First-principles data

Within PBEsol, Zr2Mo2C3 (space group R3m) is found to have a softest optical mode frequency at q = 0 (negative if unstable) of 66.62 1/cm.
The (110) surface plane of Ag2HgGeS2Te2 (space group Fmm2) (t_film = 12.0 Å) was studied in PBEsol, where its E_surf equals 0.23 J/m^2.
A neutral Mn vacancy in TaMn2S6 (space group C2/m) (27-atom cell) was studied in r2SCAN+rVV10, where its mean outward NN displacement Δr around the defect equals 0.026 Å and its largest displacement magnitude among host-lattice atoms equals 0.298 Å.
Mo2Co2IrSi4 (space group Cm) was studied in r2SCAN, where its N(E) within ~0.4 eV of EF equals 0.579 states/eV per atom and its mixing enthalpy with respect to Imm2 Mo2Co3Si4 and Imm2 Mo2Ir3Si4 equals 24.14 meV per atom.
Within HLE16, a Va(As)⁰ center in InAl2NAs2 (space group I-4m2) (30-atom host supercell) is found to have a M_tot per cell of 1 μB and a largest local magnetic moment (spin contribution) of 0.071 μB.
Within r2SCAN, an As(Se) center (site 2 of 2) in Pb3SSeTe (space group P3m1) (1 out of 6) (remark: doubtful) is found to have a M_tot per cell of 0.498 μB and a largest local magnetic moment (spin contribution) of 0.122 μB.
Within r2SCAN+D3(BJ)-ATM, an In(Zn)⁰ center in ZnInF5 (space group C2/c) (28 atoms per supercell, pure elements as reference) (remark: doubtful: it includes the strain energy of another functional's geometry) is found to have a formation energy E_f of 1.23 eV.
An Au(Nb) center (12-fold site) in Nb5Se4 (space group I4/m) (1 out of 15) was studied in r2SCAN, where its cell length a equals 10.03 Å, its c lattice constant equals 3.379 Å, its average distance from the impurity site to the 12 nearest atoms equals 2.938 Å and its atomic volume change ΔΩ/Ω0 equals -0.397 %.
Sn substituting for As (next to 3 Ga and 1 In) in InGa3As2Sb2 (space group Cm) (25% Sn) was studied in optB88-vdW, where its calculated HOMO-LUMO energy gap ΔEHL equals 0.000 eV.
A Va(Ba)⁰ center in Ba2AgGa4Ge3 (space group P-4m2) (30-atom host supercell) was studied in PBEsol, where its N(E) within ~0.4 eV of EF equals 0.353 states/eV per atom.
Within PET-OMat-S (machine-learned potential), a Zn(In) center in AgInTe2 (space group Pna21) (1 out of 8) is found to have an energy of substitution of 0.19 eV.
Within PET-OMat-S (machine-learned potential), a Sr(i)⁰ center in Sr2Ga2Ge (space group C2/m) (30 atoms per supercell, pure elements as reference) is found to have a formation energy E_f of 1.84 eV.
Within r2SCAN+SOC, a Hf(Zr) center (site 3 of 3) in Zr5Ru (space group P4/mmm) (1 out of 20) is found to have an energy of substitution of 0.06 eV.
Within SG4, a (100) film of BaPdSn3 (about 10 Å thick) is found to have a calculated E_gap of 0.00 eV.
Within r2SCAN+SOC, a Va(Hf)⁰ center in ScHfAl4 (space group F-43m) (48 atoms per supercell, pure elements as reference) (remark: doubtful: it includes the strain energy of another functional's geometry) is found to have a formation energy E_f of 2.60 eV.
Within r2SCAN, RuNi3GeSi3 (space group R3) is found to have a cell length a of 6.391 Å, a c lattice constant of 8.062 Å, a volumetric mass density of 7.583 g/cm³, a nearest-neighbor distance averaged over all atoms of 2.378 Å and a mean nearest-neighbour (NN) distance of ruthenium for a coordination number of 13 of 2.634 Å.
Within HSE06, a Ga(Rh)⁰ center in LiRh4GaO8 (space group F-43m) (56-atom host supercell) is found to have a calculated largest energy gap near the Fermi level of 2.650 eV and a calculated HOMO-LUMO energy gap ΔEHL of 2.650 eV.
In2Al2PAs3 (space group P-4m2) was studied in r2SCAN+D3(BJ)-ATM, where its calculated largest energy gap near the Fermi level equals 1.435 eV and its calculated HOMO-LUMO energy gap ΔEHL equals 1.435 eV.
Within r2SCAN+SOC, a N(i)⁰ center in TiHf5C5N (space group P2/m) (24 atoms per supercell, pure elements as reference) (remark: doubtful: it includes the strain energy of another functional's geometry) is found to have a formation energy E_f of 3.14 eV.
Within r2SCAN, Ag2HgGeTe4 (space group I-4) is found to have a cell length a of 6.430 Å and a c lattice constant of 12.51 Å.
A Va(Cr)⁰ center in CrCoAl5 (space group P4/mmm) (28 atoms per supercell, pure elements as reference) was studied in r2SCAN, where its formation energy E_f equals 0.80 eV.
The (100) surface plane of Cd2Zn3SSe4 (space group C2) (t_film = 9.1 Å) was studied in PBEsol, where its ionization potential equals 5.48 eV.
A Sn(Ti) center in Ti2C (space group I41/amd) (1 out of 16) was studied in r2SCAN+SOC, where its N(E) within ~0.4 eV of EF equals 0.529 states/eV per atom.
The (110) surface plane of NiSbTe (space group P213) (t_film = 8.9 Å) was studied in MS-PBEl, where its N(E) within ~0.2 eV of EF equals 0.455 states/eV per atom.